Crystal  Symmetry  Case  Method  Result
HfZrSn  Pnma  neutral Hf-on-Sn antisite, 24-atom cell, from the pure elements  MACE-MPA-0 (machine-learned potential)  formation energy 1.37 eV
ordered SnS1.5Se0.5  -  atomically thin sheet  HSE06  computed widest gap near the Fermi level 2.084 eV; computed gap between filled and empty levels 2.084 eV